First-principles data

VSn3S7Se (space group P3m1), (0001) plane strained biaxially by -3% by DFT-r2SCAN -> magnetic moment per atom 0.1 Bohr magnetons per atom
CuMoO4 (space group Cmcm) by HLE16 -> magnetic moment per atom 0.2 Bohr magnetons per atom
WV2S4Se2 (space group P-6m2) by r2SCAN+D3(BJ) -> magnetic moment per atom 0.2 Bohr magnetons per atom
LaCrCl2F4 (space group I4/mmm), spins alternating (001) planes by r2SCAN+rVV10 -> magnetic moment per atom 0.0 Bohr magnetons per atom
Mn2CuNiSe4 (space group P-42m) by optB88-vdW -> magnetic moment per atom 0.9 Bohr magnetons per atom
Ca2AlCrF10 (space group P-1), at p = 6 GPa by HSE03 -> magnetic moment per atom 0.2 Bohr magnetons per atom
MoAgCl6 (space group R-3), +2% [1-100] uniaxial strain, lateral dimensions fixed by DFT-HSE06 -> magnetic moment per atom 0.1 Bohr magnetons per atom
VPt3 (space group P63/mmc) by DFT-PBEsol (remark: doubtful: two programs disagree under PBEsol) -> magnetic moment per atom 0.0 Bohr magnetons per atom; vs lab value: VPt3 (Cu3Au type, Pm-3m): saturation moment per atom = 0.0253 μB (atomically ordered)
Ru2Co3Ag3 (space group Pmm2) by DFT-HSE06 -> magnetic moment per atom 1.3 Bohr magnetons per atom
TaCo (space group Pm-3m), (001) plane strained biaxially by -2% by SOGGA (remark: not the ground state) -> magnetic moment per atom 0.5 Bohr magnetons per atom
GdPd2Si2 (space group I4/mmm), under uniaxial strain of -3% in the [001] direction by DFT-HSE06 -> magnetic moment per atom 1.4 Bohr magnetons per atom
Ag2AlFeCl6I2 (space group P1), ferromagnetic by DFT (LDA) -> magnetic moment per atom 0.4 Bohr magnetons per atom
TaMnNi5Rh (space group Pmmm), +1.6% [010] uniaxial strain, lateral dimensions fixed by MS1 -> magnetic moment per atom 0.7 Bohr magnetons per atom
FeCl2F6 (space group R-3) by r2SCAN+D3(BJ) -> magnetic moment per atom 0.2 Bohr magnetons per atom
Fe2CoMn3 (space group P2/m) by PBEsol+SOC -> magnetic moment per atom 0.0 Bohr magnetons per atom
Fe3B2 (space group P4/mbm) by DFT-r2SCAN -> magnetic moment per atom 1.4 Bohr magnetons per atom
CrPt2In (space group P4/mmm), +2.4% biaxial strain in the (001) plane, other dimensions held by SCAN -> magnetic moment per atom 0.0 Bohr magnetons per atom
HfVPd10 (space group C2/m) by BEEF-vdW -> magnetic moment per atom 0.1 Bohr magnetons per atom
TiW3C2N2 (space group P3m1) by vdW-DF-cx+SOC -> magnetic moment per atom 0.1 Bohr magnetons per atom
MnTaSe3 (space group P21/m), at p = 2 GPa by r2SCAN+rVV10 -> magnetic moment per atom 0.0 Bohr magnetons per atom
Pt5Co2Sn (space group I4/mmm) by DFT-PBEsol -> magnetic moment per atom 0.6 Bohr magnetons per atom
MgIrRuFeC (space group Pmmm) by PBEsol+SOC (remark: not the ground state) -> magnetic moment per atom 0.5 Bohr magnetons per atom
Sc2TiVO6 (space group R3) by DFT-r2SCAN (remark: not the ground state) -> magnetic moment per atom 0.3 Bohr magnetons per atom
VCu3 (space group P63/mmc) by HISS (remark: not the ground state) -> magnetic moment per atom 0.7 Bohr magnetons per atom